Calculated properties

Formula; Symmetry; Method; Volume per atom [Å3/atom]
Li3TaS4; I-42m; r²SCANh; 20.7